Simulation summary

## NiV₂Te₆ (nickel vanadium telluride) (C2/m, no. 12)
r2SCAN+rVV10 results
Ni 3d PDOS at E_F (states/eV/Ni atom): 0.28
V 3d PDOS at E_F (states/eV/V atom): 0.63
Te 5s PDOS at E_F (states/eV/Te atom): 0.005
Te 5p PDOS at E_F (states/eV/Te atom): 0.21

## MoFe₁₁C₄ (molybdenum iron carbide) (P1, no. 1)
r²SCAN results
Mo 4d PDOS at E_F (states/eV/Mo atom): 0.69
Fe 3d PDOS at E_F (states/eV/Fe atom): 0.60
C 2p PDOS at E_F (states/eV/C atom): 0.17